When the Sb vacancy in cubic aluminum antimonide (q = +1) is calculated with DFT (PBEsol) (remark: a lower structure may have been missed; this charge state may not be the stable one), the radial distance r from the vacancy site to each of the 2 nearest Al atoms is 2.11 Å and the Al–vacancy separation for the 3rd to 4th closest Al atoms is 3.13 Å.